Calculated properties

r²SCANh predicts that Al10 C10 Ca4 Mg1 (C2/m) has a ΔHf of -0.32 eV/atom.
r²SCANh predicts that As1 Ga1 Si1 (P2₁2₁2₁) has an atomic volume of 20.1 Å³/atom.
r²SCAN predicts that B2 Si1 Ti4 W1 (I4/mcm) has a net spin moment of 0.00 μB per atom.
r²SCAN predicts that YbTe (P63/mmc) has a net spin moment of 0.00 μB per atom.